Computed values

Calculations on NiGeO3 (space group #63) with HLE17 yield a net spin moment of 0.40 Bohr magnetons per atom.

Calculations on FePtPdCu (space group #119) with vdW-DF2 yield a net spin moment of 0.95 Bohr magnetons per atom.

Calculations on half-Heusler TbNiBi with PBEsol yield a net spin moment of 2.00 Bohr magnetons per atom.

Calculations on In2Fe2SbTe3 (space group Imm2) with PBEsol yield a net spin moment of 0.70 Bohr magnetons per atom.